tetragonal Mn<sub>3</sub>Ge<sub>5</sub> (space group P-4n2) by DFT (r2SCAN) → density of states at the Fermi level 0.56 per eV per atom
tetragonal Fe<sub>2</sub>CoP (space group I-4) by DFT (r2SCAN) → mean net atomic charge of Fe from Bader analysis 0.42 e, mean net atomic charge of Co from Bader analysis 0.04 e, mean net atomic charge of P from Bader analysis -0.88 e
triclinic C<sub>10</sub>H<sub>13</sub>ClN<sub>6</sub>O<sub>3</sub> (space group P-1) by r2SCAN+rVV10 → conduction-band effective mass at 3° from the a axis 3.2 m0, electron effective mass at 14° from the normal to the ac plane 7.2 m0
orthorhombic TiCoB (space group Pnma) by DFT (r2SCAN) → mean net atomic charge of Ti from Bader analysis 1.51 e, mean net atomic charge of Co from Bader analysis -0.49 e, mean net atomic charge of B from Bader analysis -1.01 e
Cs2PdCrS4 (space group Fddd) by r2SCAN+rVV10 → energy separation ΔE to the next valence band 0.03 eV
tetragonal Sr<sub>2</sub>PtZn<sub>7</sub> (space group P-4m2) by DFT (r2SCAN) → C<sub>abs</sub>/V of a small sphere in water (400–700 nm) 26 μm²/μm³, C<sub>abs</sub>/V of a small sphere in water (700–1350 nm) 3.2 μm²/μm³
Hg2CdTe2Se (space group Cmc21) by r2SCAN+rVV10 → K/G 3.55, longitudinal speed of sound 2.95 km/s, shear-wave speed c<sub>s</sub> 1.34 km/s, mean sound speed 1.51 km/s, θ<sub>D</sub> 140 K, lower limit of lattice thermal conductivity 0.31 W/m-K
triclinic Rb<sub>2</sub>HgU<sub>3</sub>Se<sub>8</sub> (space group P1) by r2SCAN+rVV10 → nearest-neighbour U–Se distance 2.69 angstrom, nearest-neighbour Hg–Se distance 3.03 angstrom, nearest-neighbour Rb–Se distance 3.39 angstrom
Sc3RuRh2Al3 (space group P-62m) by DFT (r2SCAN) → volume 16.7 Å³ per atom
hexagonal TiMoAs (space group P-62m) by DFT (r2SCAN) → average volume of titanium atoms by Bader partitioning 10.4 Å³, average volume of molybdenum atoms by Bader partitioning 17.3 Å³, average volume of arsenic atoms by Bader partitioning 18.7 Å³
YRuGe (space group Pnma) by DFT (r2SCAN) → Ge 4p orbital occupancy per atom 2.8, mean energy of the filled germanium 4p states measured from the Fermi level -3.11 eV
trigonal Ca<sub>2</sub>Ga<sub>2</sub>Se<sub>2</sub>S<sub>3</sub> (space group P-3m1) by hybrid DFT (HSE06) → calculated E<sub>g</sub>^dir 1.87 eV, calculated E<sub>g</sub>^SOC 1.84 eV
TlAcGeS4 (space group P21/m) by r2SCAN+rVV10 → conduction-band effective mass 0.57 m0
tetragonal Mn<sub>3</sub>Co<sub>4</sub>Al (space group I4/mmm) by DFT (r2SCAN) → mean net atomic charge of Mn from Bader analysis 0.46 e, mean net atomic charge of Co from Bader analysis -0.82 e, mean net atomic charge of Al from Bader analysis 1.90 e
DyNi4B (space group P6/mmm, no. 191) by DFT (r2SCAN) → ε<sub>1</sub> at 633 nm -5.9, imaginary part of the relative permittivity at 633 nm 27
rhombohedral Zn<sub>2</sub>Sc<sub>2</sub>O<sub>5</sub> (space group R3m) by r2SCAN shifted to the HSE06 gap → n<sub>o</sub>(589 nm) 1.99, refractive index along the c axis at 589 nm 1.95
monoclinic BaAgCrTe<sub>3</sub> (space group P2<sub>1</sub>/m) by r2SCAN+rVV10 → size of the spin moment per chromium atom with spin-orbit interaction included 3.24 μ_B
Ca2Ag2F7 (space group C2/m) by DFT (r2SCAN) → average spin moment m<sub>s</sub> per Ag site including the moments it induces 0.50 μ_B
monoclinic Ca<sub>3</sub>Y<sub>2</sub>UN<sub>6</sub> (space group C2/m) by DFT (r2SCAN) → enthalpy of formation -1.68 eV atom⁻¹
K2Co3O6 (space group C2) by r2SCAN+U shifted to the HSE06 gap → index of refraction at 589 nm for light polarized perpendicular to the ab-plane 2.12, refractive index at 589 nm in a direction 26° from the b axis 2.58, refractive index at 589 nm in a direction 26° from the a axis 2.60
CeRu4Sn6 (space group I-42m, no. 121) by DFT (r2SCAN) → log-log slope of magnetic moment versus volume 2.57, bulk modulus B 127 GPa
tetragonal BaAg<sub>6</sub>P<sub>2</sub> (space group P4/mmm) by DFT (r2SCAN) → average interband contribution to Im(ε) in the 800–2500 nm range 20
monoclinic TlGeClF<sub>2</sub> (space group P2<sub>1</sub>/m) by r2SCAN+rVV10 → enthalpy of formation -1.80 eV atom⁻¹
monoclinic KLiCu<sub>2</sub>Te<sub>2</sub> (space group C2/m) by DFT (r2SCAN) → Li NQCC (absolute value) 0.062 MHz, Li NQR frequency ν<sub>NQR</sub> (highest line) 0.034 MHz
rhombohedral Sc<sub>4</sub>NiIr<sub>2</sub> (space group R-3m) by DFT (r2SCAN) → G 50.4 GPa, E-modulus 133 GPa, Poisson's ratio 0.32, volumetric mass density 8.08 g cm⁻³, bulk modulus B 126 GPa, A^U 0.44
monoclinic LiUI<sub>4</sub>Cl<sub>2</sub> (space group C2) by r2SCAN+rVV10 → enthalpy of formation -1.35 eV atom⁻¹
orthorhombic YSc<sub>2</sub>Cu<sub>4</sub>Si<sub>4</sub> (space group Immm) by DFT (r2SCAN) → smallest silicon–silicon separation d<sub>min</sub> 2.35 angstrom, nearest-neighbour Cu–Si distance 2.41 angstrom, nearest-neighbour Sc–Si distance 2.82 angstrom, nearest-neighbour Y–Si distance 2.88 angstrom
Ta8Rh (space group I4/mmm) by DFT (r2SCAN) (remark: metallic, and in good metals electrons carry most of the heat) → electronic thermal conductivity κ<sub>e</sub> at room temperature estimated using the Wiedemann-Franz law 31 W/m-K, K/G 3.18, longitudinal speed of sound 4.32 km/s, shear-wave speed c<sub>s</sub> 2.03 km/s, mean sound speed 2.29 km/s, θ<sub>D</sub> 263 K, lower limit of lattice thermal conductivity 0.69 W/m-K
orthorhombic Th<sub>2</sub>Fe<sub>2</sub>In (space group Cmmm) by DFT (r2SCAN) → average volume of thorium atoms by Bader partitioning 25.2 Å³, average volume of iron atoms by Bader partitioning 17.7 Å³, average volume of indium atoms by Bader partitioning 30.3 Å³
orthorhombic MgCdS<sub>2</sub> (space group Pna2<sub>1</sub>) by DFT (r2SCAN) → enthalpy of formation -1.23 eV atom⁻¹
triclinic Tl<sub>4</sub>PdP<sub>2</sub>S<sub>8</sub> (space group P-1) by r2SCAN+rVV10 → average volume of thallium atoms by Bader partitioning 29.5 Å³, average volume of palladium atoms by Bader partitioning 17.6 Å³, average volume of phosphorus atoms by Bader partitioning 10.1 Å³, average volume of sulfur atoms by Bader partitioning 26.9 Å³
monoclinic CaPu<sub>2</sub>I<sub>6</sub> (space group C2/m) by r2SCAN+rVV10 → density of states at the Fermi level 0.21 per eV per atom